Calculated properties

MACE-MPA-0 (machine-learned potential) predicts that the (001) surface of Fe4Co (Fmmm) (9.9 Å film) has a surface formation energy of 2.3 J/m^2.

PBEsol gives the (100) surface of FeCoPt (I4mm) (4.0 Å film) a surface formation energy of 2.4 J/m^2.

PET-OMAD-S (machine-learned potential) predicts that hexagonal ordered BaZnSi₀.₅Sn₀.₅ (112̄0) (P6̄m2) (6.7 Å film) has a surface formation energy of 0.7 J/m^2.

HSE06 gives tetragonal Nb₅Mo₄Al (110) (P4/mmm) (4.6 Å film) (remark: doubtful: it includes the strain energy of another functional's geometry) a surface formation energy of 2.6 J/m^2.

PBEsol predicts that tetragonal Ti₄CoBi₂ (101) (I4/mcm) (8.7 Å film) has a surface formation energy of 1.7 J/m^2.

BLYP gives rhombohedral InTeS₂ (101̄0) (R3̄m) (10.9 Å film) (remark: doubtful: it includes the strain energy of another functional's geometry) a surface formation energy of 0.2 J/m^2.

PET-OMat-S (machine-learned potential) predicts that rhombohedral Co₂PtNi₃ (0001) (R3̄m) (12.4 Å film) has a surface formation energy of 1.6 J/m^2.

vdW-DF3-opt1 predicts that monoclinic Sc₂AlNbO₇ (010) (Cm) (13.3 Å film) (remark: doubtful: it includes the strain energy of another functional's geometry) has a surface formation energy of 1.4 J/m^2.